LDA predicts that a (010)-oriented monoclinic TiTaSi4 surface (space group P2_1/m) (slab thickness = 7.2 Å) (remark: doubtful: it includes the strain energy of another functional's geometry) has a surface energy σ of 1.8 J/m^2. PBE gives the (100) surface of TiIrSi2 (space group Pmn21) (7.9 Å film) a surface energy σ of 1.3 J/m^2. PBE+D3 gives a (10-11)-oriented corundum-type indium sulfide surface (slab thickness = 8.2 Å) (remark: doubtful: it includes the strain energy of another functional's geometry) a surface energy σ of 0.3 J/m^2. PBE gives a (001)-oriented orthorhombic Hf2ZrC3 surface (space group Immm) (slab thickness = 9.8 Å) (remark: doubtful: it includes the strain energy of another functional's geometry) a surface energy σ of 3.7 J/m^2. PBEsol gives the (10-10) surface of Ta2N (space group P-31m) (4.6 Å film) a surface energy σ of 3.0 J/m^2. MACE-MPA-0 (machine-learned potential) predicts that a (100)-oriented orthorhombic Cs3BrI2 surface (space group Cmmm) (slab thickness = 6.3 Å) has a surface energy σ of 0.1 J/m^2. PBEsol gives the (11-20) surface of alpha-MnTe (space group P63/mmc) (4.2 Å film) (remark: not the ground state; doubtful: it includes the strain energy of another functional's geometry) a surface energy σ of 0.4 J/m^2. PET-OMAD-S+D3(BJ) (machine-learned potential) predicts that a (110)-oriented chalcopyrite copper aluminum disulfide surface (space group I-42d) (slab thickness = 7.5 Å) has a surface energy σ of 0.9 J/m^2. PBE predicts that the (010) surface of PdNiSi2 (space group Pmn21) (5.4 Å film) has a surface energy σ of 1.7 J/m^2. LDA predicts that a (100)-oriented ε-dititanium nitride surface (slab thickness = 12.4 Å) (remark: doubtful: it includes the strain energy of another functional's geometry) has a surface energy σ of 3.5 J/m^2. MACE-MPA-0+D3(BJ) (machine-learned potential) gives a (001)-oriented orthorhombic lanthanum lutetium oxide surface (slab thickness = 5.8 Å) a surface energy σ of 1.5 J/m^2. PBEsol gives a (100)-oriented orthorhombic PtPdSi2 surface (space group Pmn2_1) (slab thickness = 5.3 Å) a surface energy σ of 1.6 J/m^2. r2SCAN gives a (001)-oriented orthorhombic YGe3 surface (space group Cmcm) (slab thickness = 5.8 Å) a surface energy σ of 1.1 J/m^2. LAK predicts that a (010)-oriented marcasite-type ruthenium diantimonide surface (slab thickness = 13.3 Å) (remark: doubtful: it includes the strain energy of another functional's geometry) has a surface energy σ of 0.9 J/m^2. PET-OMat-S (machine-learned potential) predicts that a (001)-oriented orthorhombic MoFeP surface (space group Pnma) (slab thickness = 13.3 Å) has a surface energy σ of 2.6 J/m^2. PBEsol predicts that a (001)-oriented cubic ruthenium dioxide surface (space group Pa-3) (slab thickness = 7.2 Å) has a surface energy σ of 1.8 J/m^2. r2SCAN predicts that the (11-20) surface of BaS (space group P63/mmc) (4.4 Å film) has a surface energy σ of 0.5 J/m^2. WC predicts that a (100)-oriented body-centered tetragonal zinc oxide surface (slab thickness = 8.3 Å) (remark: doubtful: it includes the strain energy of another functional's geometry) has a surface energy σ of 0.9 J/m^2. PET-OMAD-S (machine-learned potential) predicts that a (001)-oriented cubic copper disulfide surface (space group Pa-3) (slab thickness = 8.6 Å) has a surface energy σ of 0.3 J/m^2. PBE predicts that a (11-20)-oriented trigonal Al3P2As surface (space group P3m1) (slab thickness = 7.8 Å) (remark: doubtful: it includes the strain energy of another functional's geometry) has a surface energy σ of 0.8 J/m^2. PBE gives the (010) surface of Ta3CN2 (space group Amm2) (18.5 Å film) a surface energy σ of 3.0 J/m^2. PBEsol gives a (100)-oriented tetragonal Tl2FeGeTe4 surface (space group I-42m) (slab thickness = 8.2 Å) a surface energy σ of 0.2 J/m^2. PW91 predicts that a (100)-oriented β-gallium oxide surface (slab thickness = 18.2 Å) (remark: doubtful: it includes the strain energy of another functional's geometry) has a surface energy σ of 0.6 J/m^2. LDA predicts that a (11-20)-oriented rhombohedral ordered Mg0.5Cd0.5S0.5Te0.5 surface (space group R3m) (slab thickness = 4.3 Å) has a surface energy σ of 0.4 J/m^2. PET-OMAD-S (machine-learned potential) predicts that a (010)-oriented orthorhombic Ta2NbCN2 surface (space group Amm2) (slab thickness = 9.1 Å) has a surface energy σ of 3.2 J/m^2. SevenNet-l3i5 (machine-learned potential) gives a (11-20)-oriented trigonal ordered CuGa0.5In0.5O2 surface (space group P-3m1) (slab thickness = 7.8 Å) a surface energy σ of 0.7 J/m^2. PET-MAD-S 1.6 (machine-learned potential) gives the (11-20) surface of CuPt-ordered Ga2AsSb (space group R3m) (10.6 Å film) a surface energy σ of 0.6 J/m^2. PBEsol+D3(BJ) predicts that a (010)-oriented orthorhombic LiBC5 surface (space group Amm2) (slab thickness = 15.3 Å) (remark: doubtful: it includes the strain energy of another functional's geometry) has a surface energy σ of 3.8 J/m^2. PBE gives a (10-10)-oriented hexagonal tungsten mononitride surface (space group P6_3mc) (slab thickness = 5.1 Å) a surface energy σ of 1.0 J/m^2. RPBE gives the (110) surface of CdSe (space group Fm-3m) (12.0 Å film) (remark: doubtful: it includes the strain energy of another functional's geometry) a surface energy σ of 0.4 J/m^2. PET-OMat-S (machine-learned potential) gives a (11-20)-oriented hexagonal NbMoN2 surface (space group P-6m2) (slab thickness = 5.9 Å) a surface energy σ of 1.5 J/m^2. MACE-MPA-0 (machine-learned potential) gives a (010)-oriented orthorhombic WMo2 surface (space group Fmmm) (slab thickness = 11.2 Å) a surface energy σ of 2.9 J/m^2.